- NbW4Si10 [I4/mmm, no. 139], arsenic-on-silicon substitution (As_Si) (site 3 of 5), As doping level: 10%: r²SCAN electronic density of states near the Fermi level (within about 0.4 eV) 0.209 states/eV per atom
- TlFeS2 [C2/m, no. 12], (1 0 0) face, 5.0 Å thick layer: HSE electronic density of states near the Fermi level (within about 0.2 eV) 0.110 states/eV per atom, spin polarization near the Fermi level 100 %, largest atomic spin magnetic moment 2.866 μB
- FeHgO [C2/m], (100) surface, 4.3 Å film: LDA+U magnetic moment per atom 1.32 μ_B/atom
- Sb3Te2Se2 [C2/m, no. 12]: GGA-PBEsol electronic density of states near the Fermi level (within about 0.2 eV) 0.391 states/eV per atom
- TiN3Cl3 [P-1, no. 2], oxygen-on-chlorine substitution (O_Cl) (site 3 of 3), O doping level: 8.33%: r2SCAN+D3(BJ)-ATM calculated largest energy gap near the Fermi level 1.455 eV, calculated occupied-unoccupied gap 1.125 eV
- Sc2C3N6 [C2/m], neutral O interstitial, 33-atom cell, from the pure elements: HSE (remark: doubtful: it includes the strain energy of another functional's geometry) ΔEf 0.78 eV
- Ca2Ru3CoB4 [P-4m2], Pd substituting for Ru (site 3 of 3), 1 in 12: HSE (remark: doubtful: it includes the strain energy of another functional's geometry) substitution energy E_sub -0.19 eV
- MgTa3B8 [P6/mmm, no. 191], silver-on-magnesium substitution (Ag_Mg), substitution level 1/4: GGA-PBEsol (remark: doubtful) substitution energy E_sub 2.44 eV
- Ag2In2S3O [Pm, no. 6]: GW (G0W0@HSE06) calculated band-gap energy 1.80 eV
- Y2HfN3 [P-3m1], (10-10) surface, 8.6 Å film: r2SCAN+SOC work function φ 3.36 eV
- AgSbTe2 [P-3m1, no. 164], neutral tellurium-on-silver antisite defect (Te_Ag) (site 1 of 2), calculated in a cell of 36 atoms: r²SCAN mean outward relaxation of the nearest neighbours around the defect 0.069 Å, maximum host-atom displacement 0.144 Å
- rutile TiO2 [P42/mnm, no. 136], nickel-on-titanium substitution (Ni_Ti), substitution level 1/16: HSE (remark: doubtful) calculated largest energy gap near the Fermi level 1.880 eV; vs lab value: undoped TiO2 (rutile, P42/mnm): band gap = 3.1 eV
- La6AsP2Te3 [P-1, no. 2], sulfur-on-phosphorus substitution (S_P), substitution level 1/8: HSE03 electronic density of states near the Fermi level (within about 0.4 eV) 0.365 states/eV per atom
- Ca2Pd6Ga [C2/m, no. 12]: PET-OMAD-S (machine-learned potential) bulk modulus K 111 GPa
- Nb2Mo3Si10 [Fmmm, no. 69], (0 0 1) face, 11.4 Å thick layer: PET-OMat-S (machine-learned potential) E_surf 1.80 J m-2
- BaZnP2O7 [P-1, no. 2], lutetium-on-barium substitution (Lu_Ba), substitution level 1/4: MACE-MPA-0 (machine-learned potential) substitution energy E_sub 0.40 eV
- D03 Fe3Ga [Fm-3m, no. 225], bismuth-on-gallium substitution (Bi_Ga), substitution level 1/8: PBEsol+DMFT long-time d-shell moment in the paramagnet (maximum over sites) 2.397 μB, instantaneous d-shell moment (maximum over sites) 2.653 μB
- Hf3ZrTaS10 [P3m1, no. 156], neutral vacancy on the sulfur sublattice (V_S) (site 5 of 10), vs. pure elements, 45 atoms/cell: PET-OMat-S (machine-learned potential) (remark: doubtful: it includes the strain energy of another functional's geometry) ΔEf 2.80 eV
- SrAu2Ga2 [P4/nmm], neutral C interstitial, 30-atom cell: HSE electronic density of states near the Fermi level (within about 0.4 eV) 0.329 states/eV per atom
- Sn3Ge7 [Imm2, no. 44], neutral vacancy on the tin sublattice (V_Sn) (site 3 of 3), 30-atom cell, Sn-rich growth conditions: GGA-PBEsol ΔEf 2.23 eV
- MnBiSe2Br, (001) film, ≈13-Å-thick layer: DFT-LDA (remark: not the ground state) largest atomic spin magnetic moment 4.152 μB
- V4FeGe3 [I4/mcm]: GGA-PBEsol electronic density of states near the Fermi level (within about 0.4 eV) 0.869 states/eV per atom, spin polarization near the Fermi level -1.62 %, Hill-averaged shear modulus GH 105.5 GPa, VRH-averaged elastic modulus E 267.5 GPa, elastic stiffness coefficient c11 355.8 GPa, elastic stiffness coefficient c12 128.7 GPa
- MgTaIr2 [P4/mmm, no. 123], neutral magnesium-on-iridium antisite defect (Mg_Ir), vs. pure elements, 32 atoms/cell: GGA-PBEsol ΔEf 1.36 eV
- Ti2MoSi2 [P4/mbm, no. 127], neutral titanium-on-molybdenum antisite defect (Ti_Mo), calculated in a cell of 40 atoms: HSE electronic density of states near the Fermi level (within about 0.4 eV) 0.331 states/eV per atom